First-principles data

r²SCAN run on Ge3Si4C3 (space group Cm, #8), at 4 GPa finished: atomic volume = 13.9 Å³/atom
r²SCAN run on MgInMnCl6 (space group P312) finished: atomic volume = 23.9 Å³/atom
DFT-LDA run on Mg2SiO4 (space group I-42d, #122) finished: calculated smallest direct gap = 4.699 eV [experiment: Mg2SiO4 (forsterite, Pnma): band gap 8.7 eV (300 K, normal-incidence specular reflectance)]
r²SCAN+rVV10 run on Ir3Si (space group I4/mcm, #140), (001) plane strained biaxially by +4.5% finished: density of states within about 0.2 eV of the Fermi energy = 0.808 states/eV per atom